tetragonal Fe₅Co₂PdNi₂ (P4/mmm) by PBE → formation energy 0.0 eV per atom
monoclinic BiTaTe₄ (P2/m) by PET-OMat-S (machine-learned potential) (remark: doubtful: it includes the strain energy of another functional's geometry) → formation energy -0.2 eV per atom